Calculated properties

gallium mononitride (GaN), Nᵢ–P_{N} complex, charge 0, spin 1/2, about Cs symmetry, nucleus: Ga with 4 N at 1.90 to 1.94 Å and 1 P at 2.67 Å, 2.67 Å from the atom with the most spin, mean of 2 alike; PBEsol on HSE06 geometries (remark: the isotropic part lacks core polarization); isotropic ⁶⁹Ga hyperfine coupling a 57.7 MHz; axial ⁶⁹Ga hyperfine coupling b (A∥ = a + 2b) 7.83 MHz
β-gallium sesquioxide (#12), Hᵢ–Li_{Ga} complex, charge +1, spin 1, on the Ga site with 4 O at a mean 1.84 Å, about Cs symmetry, nucleus: Ga with 4 O at 1.82 to 1.89 Å, 1.89 Å from the atom with the most spin, mean of 2 alike; DD-PBE0 on HSE06 geometries (remark: the isotropic part lacks core polarization); isotropic ⁶⁹Ga hyperfine coupling a -38.2 MHz; axial ⁶⁹Ga hyperfine coupling b (A∥ = a + 2b) 0.61 MHz
gallium monophosphide (GaP), point defect Ga_{P}, charge -1, spin 1/2, about Cs symmetry, nucleus: Ga with 1 Ga at 2.35 Å and 3 P at 2.37 to 2.38 Å, 2.35 Å from the atom with the most spin; HSE06 (remark: the isotropic part lacks core polarization); isotropic ⁶⁹Ga hyperfine coupling a -56.1 MHz; axial ⁶⁹Ga hyperfine coupling b (A∥ = a + 2b) -0.93 MHz
indium gallium zinc oxide (InGaZnO₄) (#10), Mg_{Zn}–Li_{Zn} complex, Ga and Zn ordered in rows, charge +1, spin 1, about Cs symmetry, nucleus: Ga with 4 O at 1.84 to 1.87 Å, 2.67 Å from the atom with the most spin, mean of 2 alike; DD-PBE0 on HSE06 geometries (remark: the isotropic part lacks core polarization); isotropic ⁶⁹Ga hyperfine coupling a -17.9 MHz; axial ⁶⁹Ga hyperfine coupling b (A∥ = a + 2b) 0.26 MHz
monoclinic zirconium(IV) oxide, Ga_{Zr}–F_{O} complex, charge +1, spin 1/2, on the O site with 3 Zr at a mean 2.09 Å, about C1 symmetry, nucleus: Ga with 5 O at 1.90 to 2.12 Å, part of the defect, 2.12 Å from the atom with the most spin; HSE06 (remark: a lower, rearranged state exists; the isotropic part lacks core polarization); isotropic ⁶⁹Ga hyperfine coupling a -52.6 MHz; axial ⁶⁹Ga hyperfine coupling b (A∥ = a + 2b) -0.82 MHz
gallium monoarsenide (GaAs), point defect Ta_{Ga}, charge 0, spin 1, about Td symmetry, nucleus: Ga with 4 As at 2.45 to 2.46 Å, 4.04 Å from the atom with the most spin, mean of 12 alike; PBEsol on HSE06 geometries (remark: the isotropic part lacks core polarization); isotropic ⁶⁹Ga hyperfine coupling a 93.6 MHz; axial ⁶⁹Ga hyperfine coupling b (A∥ = a + 2b) 2.16 MHz
4H-SiC (P63mc), Ga on Si's site next to interstitial F, 4H polytype, charge -1, spin 1/2, on the hexagonal site of Si, about C1 symmetry, nucleus: Ga with 3 C at 1.93 to 2.00 Å and 1 F at 1.95 Å, part of the defect, 2.51 Å from the atom with the most spin; DD-PBE0 on HSE06 geometries (remark: this charge is never the stable one; the isotropic part lacks core polarization); isotropic ⁶⁹Ga hyperfine coupling a -64.5 MHz; axial ⁶⁹Ga hyperfine coupling b (A∥ = a + 2b) 16.6 MHz